First-principles data

According to LAK on r2SCAN geometries, AlP (F-43m) with Cd on 6.25% of the Al sites (1.5×10²¹ cm⁻³) (periodic array of neutral dopants, at the undoped r2SCAN lattice, no spin-orbit coupling) (remark: not checked against measurements) has a spectral weight retained by the unfolded band at E_F of 56 %, a site-projected band weight on Cd (Fermi surface) of 9.3 % and a projected weight of the undoped band on the atom to be replaced, at the Fermi surface of 1.1 %. At the LAK on r2SCAN+rVV10 geometries level, HfS₂:Ta (space group P-3m1) with Ta substituting 11.1% of Hf, [Ta_Hf] = 1.7×10²¹ cm⁻³ (ordered uncharged dopants in a bulk layered crystal, r2SCAN+rVV10-optimized lattice of the undoped material, spin-orbit effects ignored) (remark: not checked against measurements) shows a spectral weight retained by the unfolded band at E_F of 76 %, a site-projected band weight on Ta (Fermi surface) of 34 % and a projected weight of the undoped band on the atom to be replaced, at the Fermi surface of 8.4 %. At the LAK on r2SCAN geometries level, bulk InP (F-43m) in which 3.12% of the indium sites are occupied by manganese (impurity density 6.1×10²⁰ cm⁻³) (neutral dopants repeated periodically, r2SCAN-rVV10 lattice constants of the undoped host, site symmetry -43m, SOC neglected) (remark: not checked against measurements) shows a spectral weight retained by the unfolded band at E_F of 76 %, a site-projected band weight on Mn (Fermi surface) of 11 % and a projected weight of the undoped band on the atom to be replaced, at the Fermi surface of 0.8 %. At the LAK on r2SCAN geometries level, heavily thallium-doped Si₃Ge (P-4m2) with 4.17% silicon-site substitution (1.5×10²¹ cm⁻³) (ordered alloy, periodic neutral dopants, 2Si+2Ge neighbor site, undoped r2SCAN lattice parameters, site sym. mm2, w/o SOC) (remark: not checked against measurements; another form is close in energy, and other methods may prefer it; the band is ill-defined at some k-points) shows a spectral weight retained by the unfolded band at E_F of 58 %, a site-projected band weight on Tl (Fermi surface) of 13 % and a projected weight of the undoped band on the atom to be replaced, at the Fermi surface of 2.8 %. According to LAK on r2SCAN geometries, the 3C polytype of SiC (F-43m) in which selenium substitutes for 1.56% of the carbon atoms (7.6×10²⁰ dopants per cm³) (neutral dopants in a periodic supercell, undoped r2SCAN lattice parameters, without SOC) (remark: not checked against measurements) has a spectral weight retained by the unfolded band at E_F of 70 %, a site-projected band weight on Se (Fermi surface) of 3.2 % and a projected weight of the undoped band on the atom to be replaced, at the Fermi surface of 0.4 %. At the r2SCAN level, GaAs (F-43m) with 6.25% of the Ga atoms replaced by Hg (1.4×10²¹ cm⁻³) (neutral dopants in a periodic supercell, undoped r2SCAN lattice parameters, without SOC) (remark: not checked against measurements) shows a spectral weight retained by the unfolded band at E_F of 69 %, a site-projected band weight on Hg (Fermi surface) of 8.2 % and a projected weight of the undoped band on the atom to be replaced, at the Fermi surface of 1.8 %.